{"formula": "Ti2Ta2Ru3Cu", "sg": "R3m", "case": "Ag_Cu, 1 of 4 replaced", "xc": "HSE06", "mean density of states in a window of roughly ±0.4 eV centred on E_F [states/eV per atom]": 0.374}
{"formula": "L12 TaCo3", "sg": "Pm-3m", "case": "Sn_Ta, 1 of 8 replaced", "xc": "PET-MAD-S 1.6 (machine-learned potential)", "energy of substitution [eV]": 1.77}